Calculated properties

Task: estimate the DD-RSH-CAM result for B on the Hf site (BHf) in zircon-type HfSiO4 (remark: a charge may not be stable; the carriers may be the host's own; this method missed its lab check).
Answer: E(2+/+) - E_VBM 2.05 eV, E_CBM - E(2+/+) 6.81 eV, E(+/0) - E_VBM 2.20 eV and E_CBM - E(+/0) 6.67 eV

Q: What does r²SCAN+rVV10 give for B_ad on free-standing ML 2H-MoS2 (remark: the same atoms are lower as another defect; such values missed their lab check)?
A: The E(+/0) - E_VBM is 0.89 eV, the E_CBM - E(+/0) is 0.87 eV, the vacuum-referenced (+1/0) charge transition level is -5.27 eV, the E(0/-) - E_VBM is 1.85 eV, the E_CBM - E(0/-) is -0.09 eV and the vacuum-referenced (0/-1) charge transition level is -4.31 eV.

Q: What does DD-RSH-CAM give for substitutional Li (LiSi) in c-Si (remark: a charge may not be stable)?
A: The E(-/2-) - E_VBM is 1.03 eV and the E_CBM - E(-/2-) is 0.05 eV.

Task: estimate the DD-RSH-CAM result for Co on the Al site (CoAl) in monoclinic InAl7N8 (#8) (an ordered alloy, on the 4b site with 4 N neighbours at a mean 1.89 Å) (remark: less sure for a partly filled d or f shell; this method missed its lab check).
Answer: E(+/0) - E_VBM 0.45 eV, E_CBM - E(+/0) 4.77 eV, E(0/-) - E_VBM 2.41 eV and E_CBM - E(0/-) 2.82 eV

Q: What does r²SCAN with HSE06 band edges give for interstitial Pd in rutile TiO2 (P42/mnm) (remark: a lower state may be missing; less sure for a partly filled d or f shell; the host's gap is unsure)?
A: The E(2+/0) - E_VBM is 2.62 eV and the E_CBM - E(2+/0) is 0.75 eV.

Q: What does G0W0@r²SCAN + r²SCAN relaxation energies give for a substitutional Er impurity at the C site in 3C-SiC (F-43m) (remark: a lower state may be missing; a charge may not be stable; a doubtful quasiparticle; not converged with the cell's size; not checked against measurements; 4f levels left out)?
A: The E(2+/+) - E_VBM is 1.90 eV.

Q: What does r²SCAN with HSE06 band edges give for the Fe interstitial (Fe_i) in rock-salt MgO (remark: a lower state may be missing; less sure for a partly filled d or f shell; an unsure finite-size correction; the host's gap may be too narrow)?
A: The E(3+/2+) - E_VBM is 1.39 eV and the E_CBM - E(3+/2+) is 5.15 eV.

Q: What does r²SCAN with HSE06 band edges give for interstitial B in hexagonal La2O3 (P-3m1) (remark: r2SCAN misplaces the host's 4f levels; a lower state may be missing; the host's gap may be too narrow)?
A: The E(3+/-) - E_VBM is 4.00 eV, the E_CBM - E(3+/-) is 1.28 eV, the E(-/3-) - E_VBM is 4.32 eV and the E_CBM - E(-/3-) is 0.97 eV.

Task: estimate the r²SCAN+rVV10 result for Se-substitutional Zr in freestanding ML 1T-ZrSe2 (remark: a shallow level, mostly set by the cell's size; depends on the cell's size; the same atoms are lower as another defect; such values missed their lab check).
Answer: E(+/0) - E_VBM 0.71 eV, E_CBM - E(+/0) 0.13 eV and vacuum-referenced (+1/0) charge transition level -5.28 eV

Q: What does HSE give for As on the N site (AsN) in wurtzite AlN (remark: a charge may not be stable; the host's gap may be too narrow)?
A: The E(3+/2+) - E_VBM is 0.49 eV, the E_CBM - E(3+/2+) is 5.11 eV, the E(2+/+) - E_VBM is 0.54 eV and the E_CBM - E(2+/+) is 5.06 eV.

Q: What does rev-vdW-DF2 give for a vacancy of W in free-standing monolayer WSe2 (2H) under 4% biaxial tension (remark: such values missed their lab check)?
A: The E(+/0) - E_VBM is -0.22 eV, the E_CBM - E(+/0) is 1.31 eV, the vacuum-referenced (+1/0) charge transition level is -5.64 eV, the E(0/-) - E_VBM is 0.82 eV, the E_CBM - E(0/-) is 0.27 eV and the vacuum-referenced (0/-1) charge transition level is -4.60 eV.

Task: estimate the r²SCAN+rVV10 result for O at the S site of monolayer SnS in its puckered, phosphorene-type phase (free-standing) (remark: one charge is never the lowest in HSE06 (negative U); such values missed their lab check).
Answer: E(0/-) - E_VBM 2.04 eV, E_CBM - E(0/-) -0.17 eV and vacuum-referenced (0/-1) charge transition level -2.91 eV

Q: What does r²SCAN with HSE06 band edges give for Si on the F site (SiF) in α-AlF3 (remark: the host's gap may be too narrow)?
A: The E(+/0) - E_VBM is 7.02 eV, the E_CBM - E(+/0) is 3.49 eV, the E(0/-) - E_VBM is 8.42 eV, the E_CBM - E(0/-) is 2.09 eV, the E(-/2-) - E_VBM is 9.45 eV and the E_CBM - E(-/2-) is 1.07 eV.

Q: What does HSE give for C on O's site next to interstitial H in beta-Ga2O3 (C2/m) (in its lowest form at each charge) (remark: its two charges lie on unlike sites or axes; not checked against measurements)?
A: The E(3+/+) - E_VBM is 2.34 eV, the shift per unit pressure of the (+3/+1) defect level measured from the valence band edge, ET − EV is 0 meV/GPa and the pressure derivative of the (+3/+1) level depth below the conduction-band minimum is 46 meV/GPa.

Q: What does dielectric-dependent range-separated hybrid r²SCAN give for an adatom of Bi on free-standing monolayer 1T-SnS2 (remark: a shallow level, mostly set by the cell's size; depends on the cell's size; such values missed their lab check)?
A: The E(+/0) - E_VBM is 2.65 eV, the E_CBM - E(+/0) is 0.94 eV and the vacuum-referenced (+1/0) charge transition level is -5.38 eV.

Task: estimate the DD-r²SCAN result for P on Al's site in α-Al2O3 (R-3c) (in its lowest form at each charge) (remark: not checked against measurements).
Answer: E(0/-) - E_VBM 7.30 eV, shift per unit pressure of the (0/-1) defect level measured from the valence band edge, ET − EV 18 meV/GPa and pressure derivative of the (0/-1) level depth below the conduction-band minimum 32 meV/GPa